Calculated properties

gaseous SnH2(OMe)2⁺, doublet, cation of: dihydridodimethoxotin by ωB97X-D3(BJ) → O–Sn–O interatomic angle 96 degrees
monoclinic Ga2O3, substitutional copper on the gallium site, Ga sublattice position coordinated by 6 O atoms, mean separation 2.00 Å, total spin magnetization 3 μB (charge state +1), 2 μB (charge state 0) by HSE06 (remark: from an extrapolated curve; such barriers missed their lab check, and real ones can be far lower) → classical electron capture barrier at charge +1 from the configuration coordinate diagram 1.30 eV, Marcus-theory energy barrier to electron capture, initial charge +1 1.96 eV
HfO2 (amorphous, initially bare) after O → S substitution at 10.0 nm⁻², A = 1.20 nm² per surface cell by r2SCAN+rVV10 (remark: a rebuilt layer, which a real surface needn't reach; one patch of a glass that a learned potential made; the slab may be too thin) → mean atoms-in-molecules (AIM) charge by Bader partitioning for added S with Hf coordination number 2 -1.05 e, r(S-Hf), average bond length for added S atoms bonded to 2 Hf 2.425 Å
CH3CH2I(ads) on Ru(0001) with an initial EtCp coverage of 1.9 per nm², lateral cell area: 1.59 nm² by r2SCAN+rVV10//rev-vdW-DF2 (remark: the same calculation in rev-vdW-DF2 missed its lab check on clean surfaces; the clean surface's cell may differ in width) → weakening of adsorption relative to the clean surface (positive if weaker) 0.26 eV
substitutional nitrogen impurity (N_O) in amorphous InGaZnO4, O site, pre-defect nearest-neighbor distances 2.06 Å (In), 2.16 Å (Zn), 2.21 Å (In), 2.24 Å (In) by HISS (remark: a learned potential made the glass; not checked against measurements, and a related check on crystals missed; one site in one model; includes a lasting rearrangement of the glass) → reaction energy E_r for occupying the vacant O site from ½N2 (charge state going from 0 to -1, electron chemical potential at the CBM, negative if downhill) 0.07 eV, reaction energy E_r for occupying the vacant O site from ½N2 (charge state going from +2 to -1, electron chemical potential at the CBM, negative if downhill) -1.69 eV
silanol-terminated SiO2(101) in the α-cristobalite structure, α_OH = 4.9 OH/nm² (single silanols only), reaction O-SiCl3* + H2O → O-SiCl2(OH)* + HCl (co-reactant's ligand exchange; following O-H* + SiCl4 → O-SiCl3* + HCl; the grafted Si is bonded to one O of the surface), lateral cell area of 1.63 nm² by rev-vdW-DF2//r2SCAN+rVV10 (remark: not checked against measurements) → reactant adsorption energy (negative if bound) -0.69 eV, E(separated products) − E(separated reactants) -0.29 eV, E_rxn at the most stable site found (separated products vs. separated reactants) -0.42 eV, reaction energy from separated reactants to adsorbed products, before desorption -0.76 eV, desorption energy of the gas-phase product 0.47 eV
clean Cu(111), reaction [C4H9S]* + MoO2Cl2 → Cl* + [C4H9S]MoO2Cl at a full inhibitor layer of butanethiol (bound by BuSH → C4H9S* + ½ H2; 6.1 per nm²), less one molecule per cell,, supercell area 1.48 nm², p_gas = 10 Pa by transition-state theory on rev-vdW-DF2//r2SCAN+rVV10 (remark: not checked against measurements; from a constrained structure, not a true saddle; the top may be a constrained point on the way into the layer; with estimated vibrations) → log10(net TOF / s⁻¹) at 250 °C, without competing reactions 1.3, log10(net TOF / s⁻¹) at 400 °C, without competing reactions 1.5, log10(net TOF / s⁻¹) at 550 °C, without competing reactions 1.2
amorphous In-Ga-Zn oxide (In:Ga:Zn = 4:2:3), O atom (bonded to 2 In, 1 Ga and 1 Zn at 1.87 to 2.22 Å), defect-free, quenched sample 3 by HSE06 on r2SCAN geometries (remark: such values missed their lab check; a learned potential made the glass) → ¹⁷O quadrupole coupling C_Q (eQV_zz/h) 3.01 MHz
CH4 adsorbed on hydroxylated m-ZrO2(-111), 4.5 bridging OH nm⁻², molecularly adsorbed at 0.75 per nm² by ωB97M-V//r2SCAN+rVV10 (remark: not checked against measurements) → electronic adsorption energy ΔE_ads, exothermic negative -0.30 eV
decomposition of surface-bound CHNH to surface-bound HCN and hydrogen adatom on Mo(110) by rev-vdW-DF2 → stretched N-H bond length in the TS geometry (bond breaking) 1.30 Å, imaginary frequency of the transition state (magnitude, rigid slab) 1262 cm-1, net Bader charge of the adsorbate at the transition state -1.23 e, ZPVE correction to the forward barrier height -0.20 eV
amorphous In-Zn oxide (In:Zn = 5:1), O atom (bonded to 4 In and 1 Zn; 3.44 Å from the defect) at an O vacancy holding two H (charge +2; as one H on metal and a hydroxyl; the missing O was bonded to 4 In and 1 Zn; nearest metals Zn at 2.0 Å, In at 2.3 Å, In at 2.6 Å, In at 2.7 Å and In at 2.8 Å) by LAK on r2SCAN geometries (remark: such values missed their lab check; a learned potential made the glass) → ¹⁷O quadrupole coupling C_Q (eQV_zz/h) -1.97 MHz
V_O in an amorphous-HfO2 stack between TiN(001) electrodes, in amorphous HfO2, 7.0 Å from the outermost electrode layer at interface 1, site with 3 Hf nearest neighbours, areal density 8.6×10¹³ cm⁻² by HSE06 (remark: one site in one model) → stable charge state for E_F at the electrode Fermi level 0.00 e, Bader electron transfer from the defect to the electrode 0.01, shortest cross-vacancy Hf-Hf distance 3.29 Å
the gas-phase oxidative addition MoI4 + SiH4 → MoH(SiH3)I4 by ωB97M-V//ωB97X-D3(BJ) → κ_Eck at 100 °C for the highest TS along the path on the singlet PES 1, κ_Eck at 200 °C for the highest TS along the path on the singlet PES 1, κ_Eck at 300 °C for the highest TS along the path on the singlet PES 1, κ_Eck at 400 °C for the highest TS along the path on the singlet PES 1
amorphous In-Ga-Zn oxide (In:Ga:Zn = 2:1:2), In atom (bonded to 6 O at 2.09 to 2.28 Å), defect-free, quenched sample 3 by LAK on r2SCAN geometries (remark: such values missed their lab check, which had only other elements; a learned potential made the glass) → C_Q(¹¹⁵In) -100 MHz
Pca21-phase Hf0.5Zr0.5O2 doped with 6.25% Y and 3.12% Ti (cation-site basis) and containing 1.56% compensating O vacancies (O-site basis), no applied stress, one SQS realization with cell contents Zr15Hf14Y2TiO63 by PBEsol → mean strain-clamped static permittivity, electronic plus ionic 25.6, static relative permittivity ε_r along the long axis a at constant strain 21.8, static relative permittivity ε_r along the b axis at constant strain 26.7, static dielectric constant along the polar c axis at fixed strain 28.4
reaction W(C6H6)* → W(cyclo[CCHCHCHCHCH])* + H* on Si-terminated tetragonal WSi2(112) by harmonic transition-state theory on RPBE//rev-vdW-DF2 → log10(k_1/s⁻¹), forward step, T = 200 °C -4.4, log10(k_1/s⁻¹), forward step, T = 300 °C -1.4, log10(k_1/s⁻¹), forward step, T = 400 °C 0.8, base-10 logarithm of the per-site reverse rate constant in s⁻¹ at 300 °C and unit coverages -3.9
dissociation of adsorbed RuCl2(CO)2 into adsorbed RuCl(CO)2 and adsorbed Cl on the Ru/Si-terminated (110) surface of CsCl-type RuSi by optB88-vdW//rev-vdW-DF2 (remark: the same calculation in rev-vdW-DF2 missed its lab check; the saddle has no imaginary mode on a rigid slab) → reaction barrier measured from the adsorbed reactant 0.71 eV
sphalerite-structure Al0.83Sc0.17N:Y (12.5 at.% of cations), no applied stress, one SQS realization with cell contents Al34Sc8Y6N48 by r²SCAN (remark: not checked against measurements) → lattice constant a 4.563 Å
monolayer 1T-ZrSe2 (free-standing) containing OH_Se by HSE06 → equilibrium charge state at midgap 1 e, most positive thermodynamically stable charge 1 e, lowest stable charge state -1 e
reaction CH2NH2* → CH2* + NH2* on Mo/Si-terminated tetragonal MoSi2(110) by RPBE//rev-vdW-DF2 → reaction barrier measured from the adsorbed reactant 1.21 eV
hcp Ru(0001) / Hf-terminated CuAl2-type Hf2Si(110) junction, bottom-to-top order, 4:1 surface-cell match, maximum strain 2.3%, 27° twist between close-packed rows of successive crystals by PBEsol (remark: the same calculation in r2SCAN missed its lab check; an idealized interface) → W_ad of the Ru/Hf2Si interface with Ru below 4.54 J/m2
gas-phase DEA channel Si(SiCl3)Cl + e⁻ → SiCl + SiCl3⁻ by r2SCAN-D4//ωB97X-D3(BJ) (remark: not checked against measurements) → reaction threshold energy from thermochemistry at 0 K -0.35 eV
Si, iridium at a substitutional site, charge state +1 by r2SCAN + T-matrix (remark: not checked against measurements) → frequency of resonant phonon scattering 2.3 THz
rutile TiO2 in P42/mnm, Na on Ti's site by r²SCAN → Q_Bader(Na), q = +1 0.87 e, Q_Bader(Na), q = -3 0.86 e